Calculated properties

HSE06 predicts that CoKO₂ [I-42d, No. 122] has a site magnetic moment (max.) of 2.84 μ_B and a J_s of 0.00 T.
r2SCAN+U predicts that Cs2CoO3 [Cc] (remark: the magnetic order is undecided) has a site magnetic moment (max.) of 1.98 μ_B, a J_s of 0.24 T and an energy advantage of parallel spin alignment over the best alternative arrangement of 0.0 meV per magnetic atom.
r²SCAN predicts that IrOs₃Gd₂ [P6₃/mmc, No. 194] has a site magnetic moment (max.) of 7.10 μ_B, a J_s of 1.46 T, an absolute value of the spin polarization at E_F of 22 % and an energy advantage of parallel spin alignment over the best alternative arrangement of 16 meV per magnetic atom.
r2SCAN+U gives MnCeO₃ [Pnma, No. 62] a site magnetic moment (max.) of 3.81 μ_B, a J_s of 0.95 T, an absolute value of the spin polarization at E_F of 100 % and an energy advantage of parallel spin alignment over the best alternative arrangement of 23.3 meV per magnetic atom.
r²SCAN gives Cu₂IO₆ [P4₂/mnm, No. 136] a site magnetic moment (max.) of 0.84 μ_B, a J_s of 0.00 T, an absolute value of the spin polarization at E_F of 0.0 % and an energy advantage of parallel spin alignment over the best alternative arrangement of -14 meV per magnetic atom.
r²SCAN gives Th3MnSb4N2 [P4/nmm] a site magnetic moment (max.) of 4.09 μ_B, a J_s of 0.00 T, an absolute value of the spin polarization at E_F of 0.0 % and an energy advantage of parallel spin alignment over the best alternative arrangement of -309 meV per magnetic atom.
PBE gives GdCs₃Br₂Cl₄ [C2/c, No. 15] a site magnetic moment (max.) of 6.88 μ_B, a J_s of 0.17 T and an energy advantage of parallel spin alignment over the best alternative arrangement of 0.0 meV per magnetic atom.
r2SCAN+U predicts that V₂LiNaCl₆ [R3, No. 146] has a site magnetic moment (max.) of 2.50 μ_B, a J_s of 0.00 T and an energy advantage of parallel spin alignment over the best alternative arrangement of -6 meV per magnetic atom.
r2SCAN+U gives Mn₃K₄F₁₁ [P4mm, No. 99] a site magnetic moment (max.) of 4.21 μ_B, a J_s of 0.16 T and an energy advantage of parallel spin alignment over the best alternative arrangement of -28 meV per magnetic atom.
r²SCAN gives KFe2F7 [I4/mmm] a site magnetic moment (max.) of 3.78 μ_B, a J_s of 0.00 T and an energy advantage of parallel spin alignment over the best alternative arrangement of -122 meV per magnetic atom.
r2SCAN+U predicts that Mn₃Pr₄GeO₁₂ [P-1, No. 2] (remark: 4f moments left out) has a site magnetic moment (max.) of 4.02 μ_B, a J_s of 0.62 T and an energy advantage of parallel spin alignment over the best alternative arrangement of 22 meV per magnetic atom.
r²SCAN predicts that LaMnO3 [Pnma] has a site magnetic moment (max.) of 3.39 μ_B, a J_s of 0.78 T, an absolute value of the spin polarization at E_F of 100 % and an energy advantage of parallel spin alignment over the best alternative arrangement of 50.1 meV per magnetic atom. Experimentally, it has an ordered moment of 3.7 μB (for Mn).
r²SCAN predicts that CrCsCl₃ [I4/mmm, No. 139] has a site magnetic moment (max.) of 3.37 μ_B, a J_s of 0.00 T and an energy advantage of parallel spin alignment over the best alternative arrangement of -63 meV per magnetic atom. In the lab, CrCsCl3 (phase not stated) shows an ordered moment of 3.2 μB (for Cr, neutron diffraction).
r²SCAN gives Al₇Ag₂Gd₃ [R-3m, No. 166] a site magnetic moment (max.) of 7.28 μ_B, a J_s of 1.10 T, an absolute value of the spin polarization at E_F of 19 % and an energy advantage of parallel spin alignment over the best alternative arrangement of 0.0 meV per magnetic atom.
r²SCAN gives Au₂Ti [Immm, No. 71] a site magnetic moment (max.) of 0.65 μ_B, a J_s of 0.00 T, an absolute value of the spin polarization at E_F of 0.0 % and an energy advantage of parallel spin alignment over the best alternative arrangement of -18 meV per magnetic atom.
r²SCAN gives MnLiTe₂ [P3m1, No. 156] (remark: the magnetic order is undecided) a site magnetic moment (max.) of 4.20 μ_B, a J_s of 0.39 T, an absolute value of the spin polarization at E_F of 49 % and an energy advantage of parallel spin alignment over the best alternative arrangement of 1 meV per magnetic atom.